Simulation summary

compound; system; functional; remark; bonded Ni–H distance [Å]; minimum bond distance r_min(Ni–Si) [Å]; distance from Ni to its farthest bonded Si neighbor [Å]; nickel–silicon bond distance to the adsorbate [Å]
clean NiSi(010) (Pnma setting, b the shortest axis); "surface Ni atom (bonded to H and 4 Si, and to Si of the adsorbate; 0.2 Å above the adsorbate-free surface's top heavy atom; one of 2 alike) beside intact adsorbed trisilylamine, θ = 0.89 nm⁻²"; r2SCAN+rVV10; "the thin slab distorts; the surface is metastable, as it has a lower form; partly dissociated, with a bond stretched by over 18%; at best metastable, as a reacted form is lower"; 1.59; 2.25; 2.41; 2.21